Computed values

When Ba4 Ge3 Pb1 Ra4 (Pm) is calculated with r2SCAN+rVV10, the atomic volume is 41.4 Å3/atom.